Calculated properties

With r2SCAN+rVV10, we obtain for Cs9Fe2Se7 (P213) a Fe–Se nearest-neighbor distance of 2.37 Å and a Cs–Se nearest-neighbor distance of 3.40 Å.